Simulation summary

Q: What does r²SCAN+rVV10 give for Co2NCl (Pna21)?
A: The magnetic moment per atom is 0.00 Bohr magnetons per atom.

Task: estimate the r²SCAN+U+rVV10 result for lithium manganese bromide (LiMnBr3) (R3c).
Answer: magnetic moment per atom 0.00 Bohr magnetons per atom